Simulation summary

the gas-phase reaction [InH2(OEt)]2 → 2 InH2(OEt) was studied in a collision-limit estimate on r2SCAN-D4//PBE0-D3(BJ) (remark: not checked against measurements), where its log10 of an upper bound on the high-pressure rate constant in s⁻¹ (200 °C) equals -2.9, its log10 of an upper bound on the high-pressure rate constant in s⁻¹ (300 °C) equals 1.1 and its log10 of an upper bound on the high-pressure rate constant in s⁻¹ (400 °C) equals 4.0.